Computed values

rhombohedral Ni3C; PW91; formation energy: 0.0 eV per atom; vs lab value: Ni3C (hexagonal, R-3c): formation enthalpy = 36 kJ/mol, or 0.0933 eV/atom (298 K)
cubic SnMn2V (space group Fm-3m); DFT (PBEsol) (remark: doubtful); formation energy: -0.1 eV per atom
monoclinic BeCaO4 (space group P2_1/c); PBEsol+D3 (remark: doubtful: it includes the strain energy of another functional's geometry); formation energy: -1.7 eV per atom
monoclinic Sn6Cu5Au (space group C2/m); DFT (PBE); formation energy: -0.1 eV per atom
tetragonal ZrSi5N8 (space group I-4); PET-OMAD-S (machine-learned potential); formation energy: -1.1 eV per atom
CsCl-type RuTa; optB88-vdW; formation energy: -0.3 eV per atom
hexagonal ordered AlSe0.5S0.5 (space group P-6m2), P-6m2 ordering, 0% unlike pairs; MACE-MPA-0 (machine-learned potential) (remark: doubtful: it includes the strain energy of another functional's geometry); formation energy: -0.8 eV per atom
rhombohedral PbSi4C2Ge3 (space group R3m); r2SCAN meta-GGA (remark: doubtful: it includes the strain energy of another functional's geometry); formation energy: 0.4 eV per atom
hexagonal BiMg3PAs2 (space group P-6m2); DFT (PBEsol); formation energy: -0.1 eV per atom
monoclinic Pb3GeO4 (space group Cm); vdW-DF2 (remark: doubtful: it includes the strain energy of another functional's geometry); formation energy: -1.2 eV per atom
monoclinic ordered Hf0.5Zr0.5GeO4 (space group P2); r2SCAN meta-GGA; formation energy: -2.7 eV per atom
orthorhombic ordered Ga2Sn0.5Si0.5O5 (space group Amm2); SevenNet-0+D3(BJ) (machine-learned potential); formation energy: -2.0 eV per atom
triclinic NaH2As3O9 (space group P-1); DFT (PBEsol); formation energy: -1.3 eV per atom
orthorhombic MoW2NbS8 (space group Pmm2); DFT (PBE) (remark: doubtful: it includes the strain energy of another functional's geometry); formation energy: -0.9 eV per atom
monoclinic InScSi2O7 (space group C2); DFT (PBE) (remark: doubtful: it includes the strain energy of another functional's geometry); formation energy: -2.6 eV per atom
tetragonal Cu5Mg2 (space group I4/mmm); r2SCAN+D4 (remark: doubtful: it includes the strain energy of another functional's geometry); formation energy: 0.0 eV per atom
cubic Ni2LaCaO6 (space group Fm-3m); DFT (PBEsol); formation energy: -2.0 eV per atom
ZnGeN2 (space group P-6m2); DFT-LDA; formation energy: 0.4 eV per atom
trigonal ZnSnO2 (space group P3m1); SevenNet-l3i5 (machine-learned potential); formation energy: -1.2 eV per atom
trigonal Ni2CuO3 (space group P-3m1); DFT (PBE) (remark: doubtful); formation energy: -0.6 eV per atom
orthorhombic AlGaNP (space group Pmc2_1); revPBE+D3 (remark: doubtful: it includes the strain energy of another functional's geometry); formation energy: -0.7 eV per atom
TaZr3Si3Ge (space group Pmm2); DFT (PBEsol); formation energy: -0.5 eV per atom
Mo2PtCo (space group P3m1); DFT (PBEsol); formation energy: 0.1 eV per atom
trigonal Nb5TaCN5 (space group P3m1); DFT (PBE) (remark: doubtful: it includes the strain energy of another functional's geometry); formation energy: -1.0 eV per atom